Compound & Case & Theory & Remark & Lower limit of the log10 uptake rate ratio (H-terminated Ge/SiO₂) at 400 °C & Lower limit of the log10 uptake rate ratio (H-terminated Ge/SiO₂) at 500 °C & Lower limit of the log10 uptake rate ratio (H-terminated Ge/SiO₂) at 600 °C & Upper bound on log10 of the ratio of the uptake rate on H-terminated Ge to that on SiO₂ at 400 °C & Upper bound on log10 of the ratio of the uptake rate on H-terminated Ge to that on SiO₂ at 500 °C & Upper bound on log10 of the ratio of the uptake rate on H-terminated Ge to that on SiO₂ at 600 °C \\
\hline
Ge(100)-(2×1), with one H on each dimer atom versus amorphous SiO2 with 4.1 OH per nm² & initial uptake of PH3 with no inhibitor, precursor at 10 Pa & transition-state theory on HSE06-D3(BJ)//r2SCAN+rVV10 (no better than guessing on published processes) & r2SCAN+rVV10 missed its lab check on sticking probabilities; first steps on ideal surfaces, not a film's selectivity; one patch of a glass that a learned potential made; the limits are for a further step that takes 1 s or no time; the slab has a lower form; this approach missed its lab check on selectivity & 2.6 & 0.5 & 0.4 & 9.8 & 9.7 & 8.7 \\